LDA predicts that the trigonal ZnCdMgSe₃(11-20) surface (space group P3m1) (thickness t = 8.3 Å) (remark: doubtful: it includes the strain energy of another functional's geometry) has a specific surface energy of 0.5 J/m². HSE12 gives Mg6Se4TeS (space group Cm) a calculated band-gap energy of 3.1 eV. r2SCAN gives Ag_Cd in chalcopyrite SnCdP₂ (1 in every 8 substituted) a ΔE_sub of 1.4 eV. r2SCAN predicts that the (100) surface of Pt2CuZn (space group I4/mmm) (9.9 Å film) has an electron work function of 5.0 eV. r2SCAN gives a neutral Ba vacancy (next to 3 N) in Ba6PN2 (space group P-1) (36-atom cell) an average outward displacement of the defect's nearest neighbors of 0.436 angstrom and a largest atomic shift in the host crystal of 0.448 angstrom. PBEsol predicts that Ti-site vanadium in tetragonal Ti₂C (space group I4₁/amd) (1 in every 16 substituted) has a ΔE_sub of 0.5 eV. r2SCAN predicts that orthorhombic NiCoZr₂Ge₂ (space group Pmc2₁) has a formation energy of -0.7 eV per atom. r²SCAN+SOC predicts that neutral Hᵢ in AlB2-type Ga₂Ba (space group P6/mmm) (periodic cell with 24 atoms) has a density of states within about 0.4 eV of the Fermi energy of 0.480 states/eV per atom. PBEsol predicts that orthorhombic AlGaNAs (space group P222₁) has a density of states within about 0.2 eV of the Fermi energy of 0.184 states/eV per atom, a Voigt–Reuss–Hill shear modulus of 45.47 GPa, a VRH Young's modulus of 119.6 GPa, a Poisson's ratio (Voigt–Reuss–Hill average) of 0.315, an empirically estimated Vickers hardness of 6.866 GPa and a longitudinal sound speed in the polycrystalline material of 5.909 km/s. HSE06 predicts that a (110)-oriented film of La₂Sr (ca. 8 Å thick) has an electron work function of 2.7 eV. PET-OMAD-S (machine-learned potential) gives monoclinic Cu₄Pt₃ (space group C2/m) a Voigt–Reuss–Hill shear modulus of 58.26 GPa, a VRH Young's modulus of 158.7 GPa, a Poisson's ratio (Voigt–Reuss–Hill average) of 0.362, a longitudinal sound speed in the polycrystalline material of 4.191 km/s, a polycrystalline transverse sound velocity of 1.952 km/s and a θD^el of 278.1 K. MACE-MPA-0 (machine-learned potential) predicts that Sr2Mg6Zn3 (space group P-62m) (remark: without LO-TO splitting) has an ω_max(Γ) of 231 cm-1. MACE-MPA-0 (machine-learned potential) predicts that the CsCl-type AgLa(110) surface (thickness t = 10.6 Å) has a specific surface energy of 0.7 J/m². PBEsol predicts that neutral v_Fe in tetragonal AlZnFe₂ (space group I4/mmm) (36-atom host supercell, chemical potentials taken from the elemental phases) has a defect formation enthalpy ΔHf of 1.1 eV. PBEsol gives orthorhombic AlScBa₃O₆ (space group Cmcm) an enthalpy of mixing ΔH_mix from the I4/mmm end members Ba₃Al₂O₆ and Ba₃Sc₂O₆ of -15.95 meV atom⁻¹. r²SCAN+SOC predicts that Ba3MgAg2 (space group P4/mmm) has a density of states within about 0.4 eV of the Fermi energy of 0.866 states/eV per atom. HSE06 gives monoclinic AlIn₂As₃ (space group C2) (remark: doubtful: it includes the strain energy of another functional's geometry) a formation energy of -0.5 eV per atom. MS1 predicts that the cubic AlCuIrZr(110) surface (space group F-43m) (thickness t = 6.6 Å) (remark: doubtful: it includes the strain energy of another functional's geometry) has a specific surface energy of 1.7 J/m². PBEsol predicts that orthorhombic CuPdSc (space group Cmcm) has an average volume per atom of 16 Å3/atom. SOGGA gives orthorhombic Pd₄PtMg (space group Cmmm) (remark: doubtful: it includes the strain energy of another functional's geometry) a formation energy of -0.3 eV per atom. HSE06 predicts that the (010) surface of HfSn2SiO8 (space group Immm) (9.8 Å film) has an electron affinity of 4.9 eV. r2SCAN predicts that a neutral Cl vacancy in LiAgCl2 (space group I-42d) (32-atom cell) has an average outward displacement of the defect's nearest neighbors of -0.252 angstrom and a largest atomic shift in the host crystal of 0.709 angstrom. r2SCAN gives the (10-11) surface of V3Ru2Ga2 (space group R-3m) (10.7 Å film) a calculated band-gap energy of 0.0 eV. HSE06+D3 gives a sheet of Ga6Te5Se (space group Cm) (2 layers) (remark: doubtful) an electron affinity of 3.4 eV. SevenNet-0 (machine-learned potential) predicts that neutral v_Mg in tetragonal Pt₆Mg₂B (space group P4/mmm) (36-atom host supercell, chemical potentials taken from the elemental phases) has a defect formation enthalpy ΔHf of 2.9 eV. r²SCAN+SOC predicts that the monoclinic Au₇Pd₅(100) surface (space group C2/m) (thickness t = 19.3 Å) (remark: doubtful: it includes the strain energy of another functional's geometry) has a specific surface energy of 1.4 J/m². HSE06+D3 predicts that a sheet of InSiTe3 (space group P-31m) (2 layers) has a calculated Eg^dir of 1.330 eV. r2SCAN predicts that tetragonal BiIn₂AgTe₂ (space group I-4m2) has a Voigt–Reuss–Hill shear modulus of 14.74 GPa, a VRH Young's modulus of 39.30 GPa, an elastic tensor component C11 of 63.99 GPa, an elastic tensor component C12 of 21.33 GPa, an elastic tensor component C13 of 32.88 GPa and an elastic tensor component C33 of 50.93 GPa. r2SCAN gives Ca_Ba in monoclinic MnYBaS₄ (space group P2₁/m) (1 in every 4 substituted) a ΔE_sub of 0.9 eV. PBEsol gives the orthorhombic GeO₂(100) surface (space group Pnma) (thickness t = 4.8 Å) a specific surface energy of 0.9 J/m². PBEsol predicts that the orthorhombic ordered CdSe₀.₄Te₀.₆(100) surface (space group Imm2) (thickness t = 9.0 Å) has an electron affinity of 4.1 eV. r2SCAN predicts that monoclinic SnBePAs (space group Cc) has a lattice parameter a of 7.793 angstrom, a lattice constant b of 7.794 angstrom and a lattice parameter c of 6.754 angstrom.